{"compound": "SrMgHfTiO6", "space_group": "Pmm2", "method": "PBEsol", "average distance from Mg to its 12 nearest neighbors [Å]": 2.705}